DFT results

* HfZrSn₂Se₈, freestanding sheet: DFT (r2SCAN) (remark: doubtful: the cell and its end members may not have kept one structure) mixing enthalpy ΔH_mix with respect to Hf₃ZrSe₈ and ZrSn₃Se₈ in the same 2D structure 23.83 meV/atom